DFT results

We ran r2SCAN+rVV10 on N-covered W(110) at a coverage of 14.2 N atoms/nm², starting from the clean surface (0.85 nm² supercell) (remark: a rebuilt layer, which a real surface needn't reach; from a provisional projection) and found that its avg. N-W ICOHP (added N bonded to 4 W, ≥1 of them over 0.6 Å above it) is -4.56 eV and its mean ICOBI per N–W bond for added N coordinated to 4 W and lying more than 0.6 Å below at least one of them is 0.62.